Computed values

At the DFT-LDA level, alpha-quartz SiO2 (P3221) (at 4.5 GPa) shows a mean electron effective mass of 0.48 electron masses. In experiments on SiO2 (amorphous), the electron mass is 0.5 m_e (film, tunnelling effective mass, thermally grown thin oxide, Fowler-Nordheim tunnelling).
According to r2SCAN meta-GGA, orthorhombic HfWO5 (Pmm2, no. 25) has a mean electron effective mass of 1.09 electron masses.
According to r2SCAN meta-GGA, rhombohedral Na2BiSbO6 (R3, no. 146) ((0001) in-plane biaxial strain of +0.5%) has a mean electron effective mass of 0.45 electron masses.
According to rev-vdW-DF2, monoclinic GaAlO3 (Cm, no. 8) has a mean electron effective mass of 0.32 electron masses.
According to r2SCAN meta-GGA, a sheet of SnO (-3% uniaxial strain along a shortest lattice vector) (remark: doubtful) has a mean electron effective mass of 1.02 electron masses.
At the DFT (PBEsol) level, rhombohedral Zr3Si3N8 (R3, no. 146) ((0001) in-plane biaxial strain of -1.2%) shows a mean electron effective mass of 1.11 electron masses.
At the DFT (PBEsol) level, tetragonal Ba2ZrPbO6 (P4/mmm, no. 123) shows a mean electron effective mass of 0.20 electron masses.
According to DFT (PBE), rhombohedral NaLiTaNbO6 (R3, no. 146) has a mean electron effective mass of 1.41 electron masses.
According to PW91, orthorhombic Ba3ZrTi2O9 (Cmmm, no. 65) (+1.6% [100] uniaxial strain) (remark: doubtful: the result may have an error that comes from the set-up or the analysis) has a mean electron effective mass of 0.63 electron masses.
At the GFN1-xTB (tight binding) level, monoclinic Mo4SSe7 (Pm, no. 6) (remark: doubtful: it relaxed to a cell whose proportions differ from the given one's by over 8%) shows a mean electron effective mass of 1.00 electron masses.
According to DFT (PBEsol), tetragonal ZnGa6SiN8 (P-42m, no. 111) (+2.4% shear, axes [110] and [001]) has a mean electron effective mass of 0.19 electron masses.
At the DFT (PBEsol) level, Y3AlO6 (R3) shows a mean electron effective mass of 0.53 electron masses.